{"formula": "diamond cubic elemental silicon", "sg": "Fd-3m, No. 227", "case": "silver-hydrogen pair (Ag_Si–H_i), net spin 2 μB at charge 0 and 1 μB at charge -1", "xc": "r2SCAN + one-dimensional multiphonon theory with HSE06 coupling", "remark": "the spin is unsure; from an extrapolated curve; such values missed their lab check badly, and real capture can be far faster", "direct multiphonon capture cross-section at 300 K (electron capture at charge 0) [cm²]": 9.9e-17}
{"formula": "amorphous mixed oxide of indium, gallium and zinc in the atomic proportions 5:1:3", "case": "H atom (neighbours In at 1.85 Å (which has 4 O), In at 2.17 Å (5 O); nearest O at 2.79 and 2.86 Å) at an O vacancy holding one H (charge +1; as H on metal; the missing O was bonded to 3 In and 1 Zn; nearest metals In at 1.9 Å, In at 2.5 Å, In at 2.5 Å, Zn at 2.6 Å and In at 3.3 Å)", "xc": "LAK on r2SCAN geometries", "remark": "such values missed their lab check, which had only other elements; a learned potential made the glass; includes a lasting rearrangement of the glass", "quadrupole coupling C_Q of ²H [MHz]": 0.057, "field-gradient asymmetry η": 0.03}
{"formula": "Pt (platinum)", "sg": "Fm-3m, No. 225", "case": "Zr substituting for Pt at an intrinsic stacking fault (ISF) on (111)", "xc": "PBEsol on r2SCAN geometries", "remark": "not checked against measurements", "segregation energy (on the site nearest the fault plane, negative if bound) [eV]": -0.157}
{"formula": "reaction [RuCl2(CO)3]2(g) → 2 Ru(s) + 3 C(s) + 3 CO2(g) + 2 Cl2(g)", "xc": "rev-vdW-DF2", "remark": "this method missed its lab check, putting depositions too far uphill", "electronic reaction energy [eV]": 2.17, "reaction free energy with each gas at 1 bar (200 °C) [eV]": -0.09, "reaction free energy with each gas at 1 bar (300 °C) [eV]": -0.54, "reaction free energy with each gas at 1 bar (400 °C) [eV]": -0.97}
{"formula": "regular homopolar Ge-Ge bond near the GeO2/Ge(001) interface", "case": "1.1 Å into the Ge from interface 1, total charge 0, reaction: among the atoms of Ge-Ge + NH3, a step that breaks Ge-Ge, Ge-Ge, Ge-N and N-H and forms Ge-H, Ge-N and Ge-H", "xc": "DFT-HSE06", "remark": "one path at one site in one model; not checked against measurements", "energy of the initial state relative to the neutral site alone and NH3 in the gas [eV]": 0.07, "energy of the final state relative to the neutral site alone and NH3 in the gas [eV]": 2.79}
{"formula": "NiSi2 (nickel disilicide)", "sg": "Fm-3m, No. 225", "case": "freestanding 0.72-nm-thick (100)-oriented thin film, 5 atomic layers, both faces Si-terminated, 300 K, current along [001]", "xc": "DFT-r2SCAN", "remark": "not checked against measurements", "ballistic conductance per width (Fermi level shifted by -0.2 eV) [G₀/nm]": 9.91, "ballistic conductance per width (Fermi level shifted by -0.1 eV) [G₀/nm]": 9.79, "ballistic conductance per width (Fermi level shifted by +0.1 eV) [G₀/nm]": 9.56, "ballistic conductance per width (Fermi level shifted by +0.2 eV) [G₀/nm]": 9.55}
{"formula": "Ir (iridium)", "sg": "Fm-3m, No. 225", "case": "carbon interstitial (C_i), most stable site, C next to 6 Ir, C taken from CH4 with release of H2", "xc": "r2SCAN+rVV10 on rescaled r2SCAN geometries", "remark": "the same calculation in r2SCAN missed its lab check on heats of solution", "solution energy (without zero-point energy) [eV]": 4.04, "solution energy (with zero-point energy from r2SCAN) [eV]": 3.48}
{"formula": "Ru (elemental ruthenium)", "sg": "P6_3/mmc, No. 194", "case": "H adatom on the (0001) surface, unreconstructed, with the A step (close-packed, with a square microfacet), on the vicinal (01-19) surface with terraces 10.5 Å wide on average, between A and B steps in turn, one H per 8.1 Å of step, with H at the step, in an fcc hollow, bonded to 1 Ru of the step's foot and 2 Ru of the terrace", "xc": "DFT-PBEsol", "remark": "not checked against measurements", "energy relative to its best terrace site [eV]": 0.04}
{"formula": "gaseous RhMeF2⁺", "case": "quartet, cation of: difluoro(methyl)rhodium", "xc": "PBE0-D3(BJ)//ωB97X-D3(BJ)", "remark": "the doublet is spin-contaminated, so the true gap may differ much", "electronic energy of the doublet relative to the quartet [eV]": 0.44}
{"formula": "TiSi2 (titanium disilicide)", "sg": "Fddd, No. 70", "case": "freestanding 0.64-nm-thick (001)-oriented thin film, with a the shortest axis and c the longest, 3 atomic layers, 300 K, current along [1-10]", "xc": "PBEsol on rescaled r2SCAN geometries", "remark": "not checked against measurements", "ballistic conductance per width [G₀/nm]": 4.18, "ballistic conductance per cross-sectional area [×10¹⁵ S/m²]": 0.509, "ratio to the bulk's ballistic conductance per area": 0.815, "ratio to the bulk's conductivity (at the same constant relaxation time)": 0.350}
{"formula": "fcc-Cu(111)/MnP-structured NiSi(010) heterointerface", "case": "listed from the bottom up, matched at 16:3 surface cells, strained by up to 2.4%, each crystal's close-packed rows turned from the last one's by 9°", "xc": "r2SCAN + Landauer transport", "remark": "this method missed its lab check on sharp joins of pure metals; an idealized interface", "specific resistance [fΩ m²]": 0.787, "mean electron reflection probability (incident from the lower Cu) [%]": 57.0, "mean electron reflection probability (incident from the upper NiSi) [%]": 18.5, "Landauer conductance per area [×10¹⁵ S/m²]": 0.4797}
{"formula": "gaseous Sc(NCO)3", "case": "name: tris(isocyanato)scandium", "xc": "ωB97M-V//ωB97X-D3(BJ)", "change in the cation's energy on relaxing from the neutral's geometry [eV]": -0.43, "change in the anion's energy on relaxing from the neutral's geometry [eV]": -0.37}
{"formula": "wurtzite InN", "sg": "P63mc", "case": "O on N's site, charge +1, no free-carrier scattering, averaged over directions", "xc": "r2SCAN + T-matrix and Boltzmann transport", "remark": "this method missed its lab check on dopants that give free carriers; the defect's scattering is probably a little low", "threshold defect concentration (lowering the lattice thermal conductivity at 300 K by 10%) [cm⁻³]": 5e+19, "threshold defect concentration (lowering the lattice thermal conductivity at 300 K by 50%) [cm⁻³]": 7.6e+20}
{"formula": "gaseous GaMe3(NHMe2)", "case": "name: (dimethylamine)trimethylgallium", "xc": "ωB97M-V//ωB97X-D3(BJ)", "remark": "not checked against measurements", "vertical ionization energy [eV]": 8.75, "adiabatic ionization energy [eV]": 7.69}
{"formula": "Mo(110) (clean surface)", "case": "H2O adsorbed on a full inhibitor layer of (dimethylamino)trimethylsilane (bound by SiMe3(NMe2) → SiC5H14N* + ½ H2; 2.0 per nm²), 1.54 nm² cell", "xc": "r2SCAN+rVV10", "remark": "includes a rearrangement of the surface", "change in the cell's dipole moment on adsorption (positive if its positive end points outward) [e Å]": 0.02, "change in work function on adsorption [eV]": -0.02, "zero-point correction to the adsorption energy [eV]": 0.06, "harmonic entropy of adsorption (250 °C, 1 bar) [J/(mol K)]": -136}
{"formula": "zinc-blende gallium monoarsenide", "case": "bismuth atom occupying an arsenic lattice site (BiAs), neutral", "xc": "HSE06 (partly with r2SCAN force constants) + T-matrix", "remark": "not checked against measurements", "resonant phonon-scattering frequency [THz]": 1.7}
{"formula": "aqueous-phase hydrolysis of the In-N linkage by water in the In(OH)2(H2O)-NHIn(OH)2(H2O) cluster representing InN", "case": "3 further explicit waters, in pure water, hydrolysis", "xc": "ωB97M-V/SMD//B3LYP-D4", "remark": "this method missed its lab check; includes the metal's uptake of water; the metal may hold too few waters; forms with a further bridge, which can be much lower, were left out", "electronic energy of the reactant complex relative to the separated reactants [kJ/mol]": -92.2, "electronic energy of the transition state relative to the separated reactants (In-N breaks) [kJ/mol]": -31.1, "electronic energy of the product complex relative to the separated reactants [kJ/mol]": -90.1}
{"formula": "β-carborundum", "case": "indium atom occupying a silicon lattice site (InSi), with the pure elements as reservoirs", "xc": "rev-vdW-DF2 with HSE06 band edges", "remark": "not checked against measurements", "formation energy with Fermi level in mid gap [eV]": 4.36, "most stable charge with Fermi level in mid gap [e]": -1}
{"formula": "clean AlN(10-10)", "case": "reacted WF6 (split into F4W (on Al and N) and 2 × F (on Al)), coverage 1.08 per nm²", "xc": "r2SCAN on r2SCAN+rVV10 geometries", "remark": "other products may be lower", "shift of the vacuum level by the adsorbate (relative to the adsorbate-free surface) [eV]": 1.97}
{"formula": "polar orthorhombic (Pca21) HfO2 with Ta on 3.12% of the cation sites and N on 1.56% of the anion sites", "case": "stress-free, one quasi-random Hf31TaO63N cell, uniform polarization reversal through the tetragonal structure", "xc": "HSE06 on r2SCAN+rVV10 geometries", "remark": "not checked against measurements", "switching barrier [meV per formula unit]": 80.3}
{"formula": "adsorbate-free Au(111) surface", "case": "ordered monolayer of the phosphonic acid C8H19O3P (R-PO(OH)2 → RPO3H* + ½ H2, R = octyl), 4.58 molecules per nm², 1 per cell", "xc": "rev-vdW-DF2", "remark": "without the herringbone reconstruction", "number of gauche bonds in the tails [per cell]": 0, "mean number of bonds to the surface [per molecule]": 2, "mean bond length from the molecule's O to the surface's Au [Å]": 2.27}
{"formula": "non-crystalline Si3N4 with 4.3 surface NH2 and 4.3 surface NH per square nanometer", "case": "reaction N-H* + SiMe(NMe2)3 → N-SiMe(NMe2)2* + HNMe2 (SiMe(NMe2)3 = tris(dimethylamino)(methyl)silane), 1.16 nm² cell", "xc": "optB88-vdW//r2SCAN+rVV10", "remark": "r2SCAN+rVV10 missed its lab check on barriers; its edge-sharing tetrahedra may be unusually reactive; one patch of a glass that a learned potential made; the slab has a lower form", "activation barrier (from the adsorbed state) [eV]": 1.51, "transition-state energy (relative to the separated reactants) [eV]": 0.56}
{"formula": "CH3C* → CH3* + C* on Cu(111)", "xc": "rev-vdW-DF2", "remark": "this method missed its lab check", "activation barrier from the adsorbed reactant [eV]": 2.37}
{"formula": "gas-phase dissociative electron attachment e⁻ + Si(NMe2)2(NEtMe) → Si(NMe2)(NEtMe) + NMe2⁻", "xc": "r2SCAN-D4//ωB97X-D3(BJ)", "remark": "not checked against measurements", "thermochemical threshold energy at 0 K [eV]": 1.61}
{"formula": "InGaZnO4 (indium gallium zinc oxide)", "sg": "P2/m, No. 10", "case": "lithium-nitrogen pair (LiZn–NO), Ga and Zn ordered in rows, charge +3, C1 symmetry, atom: the defect's N, with 2 O and 1 Li as neighbours", "xc": "DFT-r2SCAN", "remark": "further local modes may be missing", "on-site force constant (stiffest axis, with all other atoms held) [eV/Å²]": 40.5, "on-site force constant (middle axis, with all other atoms held) [eV/Å²]": 24.3, "on-site force constant (softest axis, with all other atoms held) [eV/Å²]": 5.12}
{"formula": "α-cristobalite SiO2(101) with 4.9 Si-CH3 per nm²", "case": "band of the symmetric C-H stretch of CH3 bonded to Si (8 modes per cell), 1.6 nm² cell", "xc": "rev-vdW-DF2", "mean length of the stretching bonds [Å]": 1.102}
{"formula": "the reaction HI* + O* → OH* + I* on Ni/Si-terminated NiSi(111)", "xc": "rev-vdW-DF2", "remark": "not checked against measurements", "reaction energy (each species adsorbed separately) [eV]": -1.38}
{"formula": "reaction tmm* → CH2C(CH)CH2* + H* on Mo/N-terminated β-Mo2N(001)", "case": "tmm: trimethylenemethane", "xc": "optB88-vdW//rev-vdW-DF2", "remark": "not checked against measurements; the program warned about an electronic state", "reaction energy (each species adsorbed separately) [eV]": 0.08}
{"formula": "CCl4 → CCl3 + Cl (gas phase)", "xc": "B2GP-PLYP-D3(BJ)//ωB97X-D3(BJ)", "remark": "not checked against measurements", "bond dissociation energy at 0 K [eV]": 2.80}
{"formula": "gas-phase dissociative electron attachment e⁻ + Ru(CO)3(CNMe) → Ru(CO)3 + CNMe⁻ (as loosely held pieces)", "case": "CNMe: methyl isocyanide", "xc": "r2SCAN-D4//ωB97X-D3(BJ)", "remark": "not checked against measurements", "thermochemical threshold energy at 0 K [eV]": 2.23}
{"formula": "gas-phase silylation MoCp(CO)2(NO) + SiH4 → Mo(SiH3)(CO)2(NO) + CpH", "xc": "transition-state theory with Eckart tunneling on r2SCAN-D4//ωB97X-D3(BJ)", "remark": "not checked against measurements", "log10 of the rate constant in cm³ molecule⁻¹ s⁻¹ (100 °C, high-pressure limit)": -45.6, "log10 of the rate constant in cm³ molecule⁻¹ s⁻¹ (200 °C, high-pressure limit)": -38.7, "log10 of the rate constant in cm³ molecule⁻¹ s⁻¹ (300 °C, high-pressure limit)": -34.3, "log10 of the rate constant in cm³ molecule⁻¹ s⁻¹ (400 °C, high-pressure limit)": -31.1}
{"formula": "neutral As atom interacting with a neutral Pt atom in vacuum", "case": "lowest electronic state found, spin-unrestricted", "xc": "scalar-relativistic r2SCAN", "expectation value of S² (0.35 Å apart)": 0.85, "expectation value of S² (0.4 Å apart)": 0.77, "expectation value of S² (0.45 Å apart)": 0.77, "expectation value of S² (0.5 Å apart)": 0.76, "expectation value of S² (0.6 Å apart)": 0.76, "expectation value of S² (0.7 Å apart)": 0.76}